When a Ga atom (with a share of the trapped electrons; neighbours O at 1.85, 1.85 and 1.97 Å; nearest metal Ga at 2.51 Å; 1.62 Å from the defect) at an O vacancy (charge 0; the missing O was bonded to 3 Ga; nearest metals Ga at 1.4 Å, Ga at 1.6 Å, Ga at 2.1 Å, Ga at 2.8 Å and Ga at 3.4 Å) in amorphous In-Ga-Zn oxide (In:Ga:Zn = 1:4:1) is calculated with HSE06 on r2SCAN geometries (remark: such values missed their lab check; a learned potential made the glass), the ⁷¹Ga quadrupolar coupling constant C_Q is 26.6 MHz and the EFG asymmetry parameter η is 0.69.
When an O atom (bonded to 1 In, 1 Ga and 1 Zn; 2.50 Å from the defect) at interstitial H (charge -1; as a hydroxyl; nearest metals Ga at 2.4 Å, In at 2.6 Å, Ga at 2.7 Å, Ga at 2.9 Å and Zn at 3.1 Å) in amorphous InGaZnO4 cooled from the melt at 3 K/ps is calculated with r²SCAN (remark: such values missed their lab check; a learned potential made the glass; metals trap two of the electrons, and in HSE06 such forms are almost never as stable as charge +1), the ¹⁷O C_Q is -5.09 MHz and the EFG asymmetry parameter η is 0.87.
When an O vacancy near the interface of SiO2 on Si0.75Ge0.25(001) at the in-plane lattice constant of Si (0.1 Å into the amorphous SiO2 from interface 1, total charge 0, reaction: Si-Si + H2O → Si-OH + H-Si) is calculated with r2SCAN + harmonic transition-state theory (remark: one path at one site in one model; only H's modes are counted, with one too many at the saddle; no tunnelling; not checked against measurements), the deuterium kinetic isotope effect (kH/kD) on the forward rate constant at 125 °C is 2.5, the deuterium kinetic isotope effect (kH/kD) on the forward rate constant at 400 °C is 1.6, the H/D KIE for the reverse step at 125 °C is 1.3 and the H/D KIE for the reverse step at 400 °C is 1.1.
We ran optB88-vdW//rev-vdW-DF2 on CH3CHCH2 adsorbed on the Rh(211) surface (remark: the same calculation in rev-vdW-DF2 missed its lab check on binding energies) and found that its harmonic Gibbs free energy of adsorption at 10 Pa and 200 °C is -0.38 eV, its harmonic Gibbs free energy of adsorption at 10 Pa and 300 °C is -0.12 eV and its harmonic Gibbs free energy of adsorption at 10 Pa and 400 °C is 0.14 eV.
When YPtGe (Pnma) (relaxed using the r2SCAN functional, b the shortest axis and c the longest) is calculated with HSE06 + Boltzmann transport with a constant mean free path (remark: the same calculation in r2SCAN missed its lab check; so anisotropic that a polycrystal's value can lie far from the mean), the apparent Hall density at T = 295 K based on the magnitude of the average RH is 2.56 ×10²² cm⁻³ and the μH/λ at 295 K (mean free path λ in nm) is 1.38 cm² V⁻¹ s⁻¹.
When a regular As-As bond with added H near the interface of Al2O3 on As-terminated In0.5Ga0.5As(001) (at a depth of 1.2 Å in In0.5Ga0.5As, measured from interface 1 between its upper As-terminated (001) face and Al2O3) is calculated with HISS (remark: one site in one model; includes a wider rearrangement of the stack; not checked against measurements), the passivation energy referenced to molecular H2 (negative = exothermic, EF at mid-gap of In0.5Ga0.5As) is -0.50 eV.
When the reaction Mo(NtBu)2(NMe2)2 → Mo(NtBu)2(NMe2)* + NMe2* (Mo(NtBu)2(NMe2)2 = bis(tert-butylimido)bis(dimethylamido)molybdenum) at a full inhibitor layer of (dimethylamino)trimethylsilane (bound by SiMe3(NMe2) → SiC5H14N* + ½ H2; 2.0 per nm²) on clean Mo(110) surface (slab cell with a surface area of 1.54 nm²) is calculated with optB88-vdW//r2SCAN+rVV10 (remark: not checked against measurements; a product has no bond to the surface, and might desorb; the inhibitors move aside, over an unknown barrier), the final-state energy with products adsorbed, relative to reactants at infinite separation is -0.26 eV.
We ran r2SCAN+rVV10 on the polar Pca2₁ phase of Hf0.5Zr0.5O2 with 3.12 cat.% Ca and compensating vacancies on 1.56% of O sites ((001) film, -1% biaxial strain, one Zr16Hf15CaO63 SQS) and found that its average Z*_Born(Ca) is 2.55 e, its average Z*_Born(Hf) is 5.22 e, its average Z*_Born(Zr) is 5.30 e and its average Z*_Born(O) is -2.63 e.
When an O atom (bonded to 2 Si at 1.60 to 1.64 Å with an angle of 143°; 3.0 Å from the defect's centre; 1.7 Å into the amorphous SiO2 from the interface at the C face (000-1) of 4H-SiC) at interstitial H (charge +1; at the interface at the C face (000-1) of 4H-SiC) in a stack of SiO2 on the polar faces of 4H-SiC is calculated with HSE06 (remark: one small model of the interface), the IAO partial charge on O in the ground state is -0.90 e.
We ran scalar-relativistic Hartree-Fock on a two-atom system of uncharged In and W in free space (lowest-lying state found, unrestricted orbitals) (remark: unlike r2SCAN's) and found that its N↑ − N↓ at 2.6 Å separation is 7.
When the reaction SnH4(g) → SnH3* + H* (dissociative adsorption) at neighbouring atoms of two dimers in one row (bare Ge and bare Ge) on unpassivated, adsorbate-free Ge(001) surface, 2×1 (lateral cell area of 2.56 nm²) is calculated with RPBE//r2SCAN+rVV10 (remark: not checked against measurements), the energy of adsorption before reaction, with negative values for bound states is -0.03 eV and the ΔE_rxn from the separated reactants to the product is -0.97 eV.
When the (110) hafnium monosilicide surface (Pnma) (outer planes as cut: Si/Si/Hf/Hf at depths of 0.0/0.3/0.7/1.2 Å, axes: 6.9 × 3.8 × 5.2 Å) is calculated with RPBE//rev-vdW-DF2 (remark: not checked against measurements), the γ_surf (at mid-range chemical potentials) is 1.65 J/m^2.
When a Si dangling bond (backed by three O) with added H near the interface of SiO2 on Si(001) (model 2) (2.6 Å into the amorphous SiO2 from interface 1) is calculated with HSE06 (remark: one site in one model; a lower structure may be missing; this method missed its lab check), the passivation energy E_pass vs. molecular H2 (EF = Ev + Eg/2 of Si, exothermic if negative) is -1.98 eV.
When a Ga atom (neighbours O at 1.87, 1.90, 1.93, 1.98 and 2.02 Å; nearest metal Ga at 2.86 Å; 4.14 Å from the defect) at an O vacancy (charge +1; the missing O was bonded to 2 Ga; nearest metals Ga at 1.7 Å, Ga at 1.9 Å, Ga at 2.6 Å, In at 3.3 Å and In at 3.6 Å) in amorphous indium-gallium oxide (1:2 In:Ga) is calculated with r²SCAN (remark: a learned potential made the glass; this form is never the stable one in HSE06), the l = 0 component of the spin population in the atom's PAW augmentation sphere is 0.002 electrons, the p spin population ρp inside the atom's PAW sphere is 0.002 electrons and the spin-up minus spin-down d occupation in the atom's PAW sphere is 0.002 electrons.
We ran HSE06 on layer-ordered Si-doped m-ZrO2 (P21/c, 12.5% of cations, consecutive cation planes filled in turn normal to the polar phase's a direction) (fully relaxed Zr28Si4O64 supercell) and found that its mean static k value at fixed strain is 19.1, its smallest principal component of the clamped static dielectric tensor is 15.7, its second-largest principal static permittivity at constant strain is 20.3 and its largest eigenvalue of the static dielectric tensor at fixed strain is 21.3.
When an O atom (neighbours Ga at 1.98 Å (which has 5 O), In at 2.18 Å (6 O), In at 2.24 Å (6 O), In at 2.45 Å (4 O); 3.63 Å from the defect) at an O vacancy holding one H (charge -1; as H on metal; the missing O was bonded to 3 In; nearest metals In at 1.7 Å, In at 1.9 Å, In at 2.4 Å, Ga at 3.4 Å and In at 3.4 Å) in amorphous indium-gallium oxide (1:1 In:Ga) is calculated with HSE06 ΔSCF on r2SCAN geometries (remark: not checked against measurements; a learned potential made the glass; metals trap two of the electrons, and in HSE06 such forms are almost never as stable as charge +1; without the cell's charged background, about 0.2 eV higher per unit of positive charge), the O 1s core-level binding energy shift relative to the O average in the defect-free film is -0.46 eV.
When an isolated pair of neutral Al and Re atoms (lowest electronic state found, head-on collision, by centre-of-mass energy) is calculated with scalar-relativistic CCSD(T) (remark: not checked against measurements; lacks spin-orbit coupling, which matters here), the distance of closest approach at 1 eV is 1.915 Å, the distance of closest approach at 3 eV is 1.786 Å, the distance of closest approach at 10 eV is 1.566 Å, the distance of closest approach at 30 eV is 1.316 Å and the distance of closest approach at 100 eV is 1.033 Å.
We ran ωB97M-V//ωB97X-D3(BJ) on the gas-phase dissociative electron attachment e⁻ + Ru(allyl)I(CO) → RuI(CO) + allyl⁻ (remark: not checked against measurements; a ground state's spin is unsure) and found that its reaction threshold energy from thermochemistry at 0 K is 2.68 eV.
When a two-atom system of uncharged Ti and Lu in free space (lowest electronic state found, head-on collision, vs. center-of-mass energy) is calculated with scalar-relativistic MP2 (remark: not checked against measurements; less sure, as one determinant describes the pair poorly), the distance of closest approach at 1 eV is 1.905 Å.
When an unsupported 3.06-nm-thick nanosheet with (111) faces, made of titanium nitride (Fm-3m) (25-atomic-layer slab, Ti termination on both surfaces, 300 K, current ∥ [1-21]) is calculated with r²SCAN (remark: not checked against measurements; magnetic here, unlike the bulk, perhaps spuriously), the ballistic Landauer conductance per unit width at μ − EF = -0.2 eV is 25.3 G₀/nm, the ballistic Landauer conductance per unit width at μ − EF = -0.1 eV is 26.7 G₀/nm, the ballistic Landauer conductance per unit width at μ − EF = +0.1 eV is 29.0 G₀/nm and the ballistic Landauer conductance per unit width at μ − EF = +0.2 eV is 30.5 G₀/nm.
When a surface Ru atom (bonded to 6 Al and 4 Ru, and to C and S of the adsorbate; level with the adsorbate-free surface's top heavy atom) beside intact adsorbed COS on clean RuAl(110) slab (surface concentration Γ = 1.00 nm⁻²) is calculated with PBEsol ΔSCF on r2SCAN+rVV10 geometries (remark: its lab check passed, but had no case like this; at best metastable, as a reacted form is lower), the ruthenium 3d5/2 core-electron binding energy shift (ΔCEBE) from the same level in the substrate is 0.26 eV.
We ran r2SCAN-D4/SMD//B3LYP-D4 with no outer waters on the aqueous half-reaction [SnCl(OH)3(H2O)2] + 2 H⁺ + 2 e⁻ ⇌ [SnCl(OH)(H2O)2] + 2 H2O (remark: the same calculation in ωB97M-V/SMD missed its lab check; the method's mean absolute error on like measurements is 0.26 V) and found that its standard potential E° vs. SHE is 0.23 V.
We ran rev-vdW-DF2 on C6H5NH2 adsorbed on bare Ir(111) (intact molecule, surface coverage 0.98 nm^-2) (remark: the same calculation in r2SCAN+rVV10 missed its lab check) and found that its electronic adsorption energy ΔE_ads, exothermic negative is -2.49 eV.
We ran rev-vdW-DF2 on Al(N(CH3)2)3 + TiI4 → Al(N(CH3)2)3I + TiI3 (all species adsorbed, γ-TiAl(110), Al termination) (remark: this method missed its lab check; an adsorbed state has a lower form, perhaps behind a barrier; the program warned about an electronic state; close to its periodic image, so may depend on the cell's size; a lower minimum lies just before the saddle; the top lies below the separated reactants or products) and found that its reaction barrier referenced to the separately adsorbed reactants is -0.60 eV.
We ran ωB97M-V//PBE0-D3(BJ) on the gas-phase reaction SnH3(iBu) → SnH2 + isobutane (remark: not checked against measurements) and found that its enthalpy change of the reaction at 298 K is 53.6 kJ mol⁻¹, its free energy change ΔG for the reaction at 298 K, 1 bar is 12 kJ mol⁻¹, its free energy change ΔG for the reaction at 500 K, 1 bar is -17 kJ mol⁻¹ and its free energy change ΔG for the reaction at 700 K, 1 bar is -45 kJ mol⁻¹.
We ran r2SCAN+rVV10 on one Ne atom in P2O5-SiO2 glass with an atomic ratio Si:P of 8:1 (model composition Si32P4O74) (in the ring of 9 Si, 1 P and 10 O forming one cell's limiting constriction, whose centre lies 2.21 Å from the nearest atom of the undistorted network, shortest contact 2.49 Å for Ne···O) (remark: the glass is a bond-switching model) and found that its distance covered in the barrier-crossing hop is 5.7 Å, its largest shift in position of a glass atom from before to after the hop is 0.1 Å, its Em of that single hop from its higher-energy site (coarser settings) is 0.41 eV and its single-jump Ea from the more stable side (coarser settings) is 0.41 eV.
We ran RPBE//r2SCAN+rVV10 on the reaction PhSH → SH* + C6H5* (PhSH = benzenethiol) on bare Cu(111) (0.88 nm² cell) (remark: not checked against measurements) and found that its final-state energy with products adsorbed, relative to reactants at infinite separation is 0.64 eV.
We ran ωB97M-V//ωB97X-D3(BJ) on gaseous Re(OH)3 (name: trihydroxorhenium) (remark: the singlet is spin-contaminated, so the true gap is probably about twice this) and found that its singlet–triplet electronic energy gap (ES − ET) is 0.40 eV.
We ran r2SCAN+rVV10 on an N atom (in a molecule with no bond to the surface; bonded to 2 F) of intact adsorbed NF3 on a-Al2O3 (7.2 F/nm²) (surface concentration Γ = 0.90 nm⁻²) (remark: one small patch, and a learned potential made the glass; the surface is metastable, as it has a lower form; partly dissociated, with a bond stretched by over 18%; at best metastable, as a reacted form is lower) and found that its minimum N–F bond length is 1.31 Å, its longest N-F bond distance is 1.32 Å and its vertical position with respect to the top non-H surface atom prior to adsorption is 0.3 Å.
When I2 adspecies on the Si termination of tetragonal WSi2(112) is calculated with detailed balance with unit sticking on rev-vdW-DF2 (remark: this method missed its lab check on binding energies; some starts fell apart, so it may be short-lived), the log10(k_des/s⁻¹) at 200 °C is 2.7, the log10(k_des/s⁻¹) at 300 °C is 4.9 and the log10(k_des/s⁻¹) at 400 °C is 6.4.
When the reaction of gaseous Mo(PF3)6 with 2 SiH3CH3(g) to give solid MoSi2, 6 PF3(g), 2 H2(g) and 2 CH4(g) is calculated with rev-vdW-DF2 (remark: this method missed its lab check, putting depositions too far uphill), the electronic energy of reaction is 0.75 eV, the reaction Gibbs energy at 200 °C with all gaseous species at partial pressures of 1 bar is -4.44 eV, the reaction Gibbs energy at 300 °C with all gaseous species at partial pressures of 1 bar is -5.44 eV and the reaction Gibbs energy at 400 °C with all gaseous species at partial pressures of 1 bar is -6.42 eV.
We ran r2SCAN+rVV10 on a free-standing (-201) nanosheet of β-Ga2O3 (C2/m) containing 6 layers of cations (indexed on a 12.2 × 3.0 × 5.8 Å cell, 2×1 cell, with 1 × (O replaced by 2 F) on each face per 45 Å² cell) (remark: not checked against measurements) and found that its distance between cation planes 1 and 2, counting inward from the surface (average of top and bottom faces) is 1.671 Å, its distance between cation planes 2 and 3, counting inward from the surface (average of top and bottom faces) is 2.901 Å and its distance between cation planes 3 and 4, counting inward from the surface (average of top and bottom faces) is 1.849 Å.